First-principles data

- Ga4Mg3Pd4 (Immm): DFT-r2SCAN interband ε_2 at 0.5 eV 107, interband ε_2 at 0.75 eV 78, interband ε_2 at 1 eV 53, interband ε_2 at 1.25 eV 40, interband ε_2 at 1.5 eV 23, interband ε_2 at 2 eV 16
- YRhPd2B (P4/mmm): DFT-r2SCAN unscreened free-electron (Drude) plasma energy 3.76 eV, minimum principal-axis bare plasma energy ħω_p,min 3.62 eV, lowest plasmon energy 13.45 eV, solar energy absorption of an opaque layer 50 %, fraction of daylight transmitted by a 10-nm-thick film 19 %, hyperbolic window width 0.00 eV
- Y3Sc2Al3 (Immm): DFT-r2SCAN interband ε_2 at 0.5 eV 19, interband ε_2 at 0.75 eV 21, interband ε_2 at 1 eV 27, interband ε_2 at 1.25 eV 28, interband ε_2 at 1.5 eV 28, interband ε_2 at 2 eV 25
- Ag2GaMg (Fm-3m): DFT-r2SCAN average atomic basin volume of magnesium from Bader analysis 5.9 Å^3, average atomic basin volume of silver from Bader analysis 22.2 Å^3, average atomic basin volume of gallium from Bader analysis 17.7 Å^3
- Pt2AgSi4 (R-3m): DFT-r2SCAN unscreened free-electron (Drude) plasma energy 5.33 eV, minimum principal-axis bare plasma energy ħω_p,min 3.09 eV, lowest plasmon energy 18.17 eV, −ε′/ε″ (633 nm) 0.28, solar energy absorption of an opaque layer 42 %, fraction of daylight transmitted by a 10-nm-thick film 35 %
- As4GeSiZn2 (I-4): DFT-r2SCAN m_e* (∥ ab) 0.20 m₀, conduction-band effective mass along c 0.18 m₀
- Li3CuZr2S6 (C2/m): DFT-r2SCAN average atomic basin volume of lithium from Bader analysis 3.7 Å^3, average atomic basin volume of copper from Bader analysis 12.4 Å^3, average atomic basin volume of zirconium from Bader analysis 12.2 Å^3, average atomic basin volume of sulfur from Bader analysis 27.4 Å^3
- Ge2Rb2Se5 (C2/c): r²SCAN+rVV10 VBM-referenced center of mass of the occupied Se 4p partial DOS -1.84 eV
- C8H6O5Zn (Pca21): DFT-HSE06 theoretical direct gap E_g^dir 4.66 eV, theoretical band gap including spin-orbit coupling 4.66 eV
- ordered Mg0.5Zn1.5Rh (P21/m): DFT-r2SCAN unscreened free-electron (Drude) plasma energy 4.25 eV, minimum principal-axis bare plasma energy ħω_p,min 3.33 eV, lowest plasmon energy 15.42 eV, −ε′/ε″ (633 nm) 0.25, solar energy absorption of an opaque layer 42 %, fraction of daylight transmitted by a 10-nm-thick film 27 %
- LaHfTaIr2 (I-4m2): DFT-r2SCAN B_0 152 GPa
- In2Pd5Y (I4/mmm): DFT-r2SCAN plasma frequency ω_p 4.04 eV, root-mean-square Fermi velocity 6.15 ×10⁵ m/s, ρ_0λ product 19.9 ×10⁻¹⁶ Ω m², minimum unscreened plasma frequency 3.56 eV, plasma frequency along the direction where it is highest 4.25 eV, resistivity scaling figure of merit ρλ for the best axis 17.9 ×10⁻¹⁶ Ω m²
- Au2CaGa3 (C2/m): DFT-r2SCAN hyperbolic window width 0.00 eV, mean imaginary part of the interband dielectric function from 800 to 2500 nm 53
- MoRh3V2 (P4/mmm): DFT-r2SCAN worst-axis resistivity scaling figure of merit ρ_0 × λ 9.98 ×10⁻¹⁶ Ω m²
- InPdPr (P-62m): DFT-r2SCAN B_0 85 GPa
- AgSO3F (C2/m): r²SCAN+rVV10 shifted to the HSE06 gap long-wavelength index of refraction 1.64, electronic dielectric constant 2.68, n at 589 nm 1.65, long-wavelength birefringence 0.057, birefringence at a wavelength of 589 nm 0.059, reciprocal dispersive power 67